First-principles data

Ni$_{3}$TeO$_{6}$ (R3, #146) was studied in r²SCAN+U, where its bulk modulus equals 182 GPa.